initially bare rutile GeO2(110), after replacing 2.8 O per nm² by 2 Br each, 1.07 nm² cell; HSE06//r2SCAN+rVV10 (remark: sensitive to the slab's thickness); vacuum-referenced VBM of the slab's upper half: -7.61 eV; CBM of the slab's upper half vs. vacuum: -4.63 eV
reaction Rh(CH2CHCHCH2)(Cp)* → Rh(CH2CHCHCH2)* + (Cp)* on Rh(211) precovered with 7.9 O per nm², surface cell area 1.78 nm²; rev-vdW-DF2 (remark: this method missed its lab check on clean surfaces' barriers; the layer rearranges into a higher form than its reference, and a lower one may exist; the saddle is mainly another motion than the bond's breaking); activation energy from the adsorbed reactant: 0.50 eV; E_TS relative to the gas-phase reactant: -1.44 eV
polar orthorhombic (Pca21) ZrO2 with Mg on 6.25% of the cation sites and Nb on 12.5% of the cation sites, stress-free, one quasi-random Zr26Nb4Mg2O64 cell, uniform polarization reversal through the tetragonal structure; DFT (PBEsol) (remark: the same calculation in r2SCAN+rVV10 missed its lab check; real films switch at far lower fields); forward-switching intrinsic E_c, from the steepest gradient of the energy–polarization path: 7.3 MV/cm; homogeneous-switching coercive field from the path's steepest slope, backward: 9.6 MV/cm
a single Fe adatom on 4H-SiC(0001), with one H on each top Si atom; transition-state theory on PBEsol with r2SCAN+rVV10's prefactor (remark: the same calculation in r2SCAN+rVV10 missed its lab check on barriers; the search for paths was incomplete; a saddle lies slightly off the traced path); rate constant k_hop(25 °C) per path, easiest direction: 0.00085 s⁻¹; rate constant k_hop(100 °C) per path, easiest direction: 1.4 s⁻¹; rate constant k_hop(250 °C) per path, easiest direction: 6300 s⁻¹; rate constant k_hop(400 °C) per path, easiest direction: 670000 s⁻¹
bare nickel (111) substrate, band of the symmetric Ni-Mo stretch of Mo bonded to Cl, three Ni and two O (mixed with the motion of the slab's own bonds; one mode per cell) at the reacting site after the step MoO2Cl2 → MoO2Cl* + Cl*, cell area 0.8 nm²; rev-vdW-DF2 (remark: not checked against measurements; the product may have lower forms); IR intensity per cell from the dynamic dipole normal to the surface: 0.3 km/mol
near-interface Ga_Hf in an a-HfO2/a-InGaZn4O7 stack, 1.2 Å from interface 2 in a-HfO2, coordinated by 6 O; HISS (remark: one site in one model; a metastable level in HSE06; involves a charge at which the stack's own anions bond to each other; the same calculation in HSE06 missed its lab check); Fermi level above the amorphous InGaZn4O7 VBM at which charge states +1 and 0 have equal formation energy: 1.88 eV
amorphous Ga-Zn oxide (Ga:Zn = 1:5), O atom (bonded to 2 Ga and 1 Zn at 1.84 to 1.88 Å), defect-free, quenched sample 4; r2SCAN meta-GGA (remark: such values missed their lab check; a learned potential made the glass); ¹⁷O QCC (C_Q): 4.83 MHz; quadrupolar asymmetry parameter η_Q: 0.43
(101) surface of α-cristobalite SiO2 with 4.9 Q³ silanols/nm², band of the antisymmetric C-H stretch of CH2 bonded to C and O (3 modes per cell) at the reacting site after the step O-H* + Hf(OEt)4 → O-Hf(OEt)3* + EtOH, cell area 1.6 nm²; rev-vdW-DF2 (remark: the product may have lower forms); bond length averaged over the stretching bonds: 1.107 Å
acid hydrolysis of the Si–N bond of Si(NH2)2-NH in the Si(NH2)2NH(SiH2NH)3 ring (silicon nitride cluster model) with H3O⁺ in aqueous solution, etchant conc. 1 M, 3 added explicit waters, 2nd alternate to the lowest path located, associative type; ωB97M-V/SMD//B3LYP-D4 (remark: this method missed its lab check; ωB97M-V's Si-N barriers are far below those from measured etch rates); free energy of activation ΔG_act (25 °C, max. rise from reactants or any prior minimum): 72.2 kJ mol⁻¹
reaction OH* → H* + O* on Ru/Si-terminated CsCl-type RuSi(110) precovered with 10.3 O per nm², surface cell area 0.97 nm²; r2SCAN+rVV10//rev-vdW-DF2 (remark: the same calculation in rev-vdW-DF2 missed its lab check on clean surfaces' barriers; the surface itself rearranges; the layer rearranges into a lower form than its reference; the layer has a lower arrangement that the search missed; counts from the reactant's rearranged layer; may include a further rebuilding of the surface; the barrier may be too low, as DFT didn't follow the whole path); activation energy from the adsorbed reactant: 1.06 eV
bare molybdenum (110) substrate, band of the in-plane vibration of H bonded to three Mo (the 2nd highest in wavenumber of 3 such; 3 modes per cell) at the reacting site after the step SiH2* → SiH* + H* (earlier: SiH4 dissociates at its bond to H, then the fragment gives H to the face), cell area 1.1 nm²; rev-vdW-DF2 (remark: not checked against measurements; the product may have lower forms); IR intensity per cell from the dynamic dipole normal to the surface: 0.1 km/mol
otherwise adsorbate-free Ge(001)-(2×1), reaction SiHCl2* → SiHCl* + Cl* (decomposition of an adsorbed fragment; the group's Cl moves to a surface Ge atom that is bonded to its site, and its Si atom bonds to a surface Ge atom that is bonded to its site) at neighbouring atoms of two dimers in one row (Ge-SiHCl2 and Ge-H), 2.56 nm² surface cell; HSE06-D3(BJ)//r2SCAN+rVV10 (remark: not checked against measurements; the reference surface relaxed to a lower form); ΔE_r to the product at the lowest-energy site found: 0.19 eV